[r2SCAN] tetragonal zinc fluoride(001), thickness t = 7.8 Å: ionisation energy = 7.7 eV
[r2SCAN] rock-salt LaSb [Fm-3m], (110) surface, 9.1 Å film (remark: doubtful: it includes the strain energy of another functional's geometry): surface energy per unit area = 1.0 J/m2
[PET-MAD-S 1.6+D3(BJ) (machine-learned potential)] Y2ScInN4 [R3m, rhombohedral]: shear modulus (VRH average) = 108.3 GPa, VRH-averaged elastic modulus E = 267.8 GPa, second-order elastic constant C11 = 329.5 GPa, second-order elastic constant C12 = 95.95 GPa, second-order elastic constant C13 = 82.79 GPa, second-order elastic constant C33 = 340.9 GPa
[PBE] boron antimonide, two-dimensional crystal: ionisation energy = 4.5 eV
[PBEsol] palladium ditelluride, (10-10) slab, thickness ≈ 10 Å: unit-cell edge length a = 4.035 angstrom, b lattice parameter = 5.088 angstrom, average nearest-neighbor distance = 2.638 angstrom, z_max − z_min of the atomic positions = 9.075 angstrom
[EAM (force field)] Ti2FeCo [P4/mmm]: mixing enthalpy with respect to Pm-3m TiFe and Pm-3m TiCo = -10.03 meV atom⁻¹
[PET-OMat-S (machine-learned potential)] LuBiV2O8 [I-4, tetragonal]: transverse wave speed cT in a polycrystalline solid = 2.756 km/s, elastic-constant Debye temperature TD = 398.1 K
[SevenNet-l3i5 (machine-learned potential)] anatase iridium oxide [I4_1/amd, tetragonal]: formation energy per atom = -0.5 eV per atom [experimental value: IrO2 (P42/mnm): formation enthalpy -240.2 kJ/mol, or -0.8298 eV/atom]
[AM05] Hf2TiNb3N6 [P3m1, trigonal]: density of states within about 0.4 eV of the Fermi energy = 0.321 states/eV per atom
[PBE+D3(BJ)] NbW3S8 [Pmm2, orthorhombic], arsenic incorporated on the sulfur sublattice (site 3 of 4), substituted fraction x = 1/16: substitution energy E_sub = 2.3 eV
[PBE] CsScF4(100) [I-4m2, tetragonal], thickness t = 4.1 Å (remark: doubtful: it includes the strain energy of another functional's geometry): surface energy per unit area = 0.1 J/m2
[r2SCAN] LiScTe2(11-20) [R3m, rhombohedral], thickness t = 9.2 Å: ionisation energy = 5.0 eV
[PET-OMat-S (machine-learned potential)] Li2AlGaTe4 [I-4, tetragonal]: formation energy per atom = -0.7 eV per atom
[LDA] MnZnTe2 [Pnnm], (001) surface, 4.2 Å film: magnetic moment per atom = 1.2 μB per atom
[SCAN] WZ indium phosphide, germanium incorporated on the phosphorus sublattice, 25% Ge substitution (remark: doubtful): net spin magnetization integrated over the cell = 0.182 μ_B, highest spin magnetic moment among all atomic sites = 0.071 μ_B
[LDA] PdNiAl3(11-20) [P3m1, trigonal], thickness t = 4.1 Å: calculated energy band gap = 0.0 eV
[r2SCAN] ordered InP0.5Sb0.5 [P3m1, trigonal], neutral antisite phosphorus on the indium sublattice (next to 1 P and 3 Sb), 36-atom supercell, referenced to the pure elements: formation energy E_f = 1.9 eV
[PBEsol] InGaO3 [Cm], Hg substituting for In (6-fold site), 1 in 6: calculated max. energy gap near EF = 0.518 eV, calculated energy separation between the highest filled and lowest empty states = 0.210 eV [experimental value: undoped InGaO3 (β-Ga2O3 type, C2/m): band gap 3.3 eV (approximate)]
[PBE] GeSi5 [P3m1, trigonal], indium incorporated on the germanium sublattice (site 2 of 2), substituted fraction x = 1/6: substitution energy E_sub = 1.2 eV
[revPBE] Ta3CN2 [P-6m2, hexagonal], neutral nitrogen vacancy defect, 24-atom supercell, referenced to the pure elements (remark: doubtful: it includes the strain energy of another functional's geometry): formation energy E_f = 3.9 eV
[HSE06@PBE] Si3H [P-3m1, trigonal], two-dimensional crystal, 2-layer stack: electron affinity = 3.5 eV
[PET-OMAD-S (machine-learned potential)] HfZr2N3 [P-3m1, trigonal]: bulk elastic modulus = 251 GPa
[r2SCAN+rVV10] TiOBr [Pmmn], sheet, 2 layers: work function Φ = 4.8 eV
[r2SCAN+D4] Zn2CdO3(100) [Cmc2_1, orthorhombic], thickness t = 15.4 Å (remark: doubtful: it includes the strain energy of another functional's geometry): surface energy per unit area = 1.2 J/m2
[PBEsol] B1 indium nitride, neutral indium vacancy defect, 32-atom cell, In-rich growth conditions: formation energy E_f = 3.9 eV
[PBE+D3(BJ)] HfZrSnS6 [P3m1, trigonal], neutral tin interstitial, supercell of 36 atoms: maximum atomic displacement in the host lattice = 2.807 angstrom
[PBE] GeSi2N4(010) [P2_1/m, monoclinic], thickness t = 6.0 Å: ionisation energy = 6.1 eV
[PBEsol] L10 IrV(110), thickness t = 7.7 Å: surface energy per unit area = 3.4 J/m2
[HSE06@PBE] CdZn2S3 [I-4m2], (100) surface, 3.9 Å film: ionisation energy = 6.7 eV
[PW91] ordered Zr0.2Ti0.8N [I4/m, tetragonal] (remark: doubtful: it includes the strain energy of another functional's geometry): formation energy per atom = -2.0 eV per atom
[PBE+D3(BJ)] CdZnP2S6 [C2], neutral P vacancy, 30-atom cell: net spin magnetization integrated over the cell = 1 μ_B, highest spin magnetic moment among all atomic sites = 0.360 μ_B
[rev-vdW-DF2] NbSTe [R3m, rhombohedral], two-dimensional crystal, 2-layer stack: cleavage energy = 0.4 J/m2